a Si dangling bond (backed by three C) near the interface of SiO2 on 4H-SiC(11-20), 0.8 Å into the 4H-SiC from interface 2, total charge +1, reaction: Si-H + H on an anion → bare Si + H2 by r2SCAN + transition-state theory with a kT/h prefactor (remark: one path at one site in one model; the H2 is bound to the site; the same calculation in HSE06 missed its lab check) => log10 k_f (k_f in s⁻¹, ZPE-corrected) at 125 °C 2.4, log10 k_f (k_f in s⁻¹, ZPE-corrected) at 400 °C 6.9
near-interface Si dangling bond with three Si back-bonds at HfSiO4/Si(001), 0.6 Å into the Si from interface 1, the upper (001) face of Si against HfSiO4, total charge 0, reaction: Si-H → bare Si + H in a nearby bond by r2SCAN + transition-state theory with a kT/h prefactor (remark: one path at one site in one model; the same calculation in HSE06 missed its lab check) => log10 k_f (k_f in s⁻¹, ZPE-corrected) at 125 °C -16.9, log10 k_f (k_f in s⁻¹, ZPE-corrected) at 400 °C -4.5, log10(k_rev/s⁻¹) with zero-point energy correction at 125 °C 1.8, log10(k_rev/s⁻¹) with zero-point energy correction at 400 °C 6.6
an O vacancy near the interface of amorphous Al2O3 on amorphous InGaZnO4, 2.4 Å into the amorphous InGaZnO4 from interface 1, total charge +1, reaction: H in the O vacancy → the vacancy + H on a nearby anion by HSE06 + transition-state theory with a kT/h prefactor (remark: one path at one site in one model; the reactants have a lower arrangement; not checked against measurements) => log10 k_f (k_f in s⁻¹, ZPE-corrected) at 125 °C -3.0, log10 k_f (k_f in s⁻¹, ZPE-corrected) at 400 °C 3.8
ordinary Si–Si bond in the vicinity of the interface of nitrided SiO2 with (001) silicon, 1.2 Å into the Si from interface 1, total charge 0, reaction: Si-Si + H2O → Si-OH + H-Si by HSE06 + transition-state theory with a kT/h prefactor (remark: one path at one site in one model; not checked against measurements) => log10 k_f (k_f in s⁻¹, ZPE-corrected) at 125 °C -12.0, log10 k_f (k_f in s⁻¹, ZPE-corrected) at 400 °C -1.6, log10(k_rev/s⁻¹) with zero-point energy correction at 125 °C -4.8, log10(k_rev/s⁻¹) with zero-point energy correction at 400 °C 2.7